We ran r2SCAN on an ordered substitutional alloy with Fe occupying 1/16 of the Mo sites in Mo (space group Im-3m) (Mo15Fe cell in Pm-3m, no net charge, uniaxial-stress tension in [100], other stress components zero) and found that its bond length d of the most stretched Mo–Mo pair at a tensile strain of 11.2% is 3.504 Å, its bond length d of the most stretched Mo–Mo pair at a tensile strain of 12.5% is 3.537 Å, its bond length d of the most stretched Mo–Mo pair at a tensile strain of 13.8% is 3.577 Å and its bond length d of the most stretched Mo–Mo pair at a tensile strain of 15% is 3.586 Å.